Computed values

The (100) surface of TaP2 (C2/m) (7.7 Å film) was studied in DFT-LDA, where its work function equals 3.88 eV.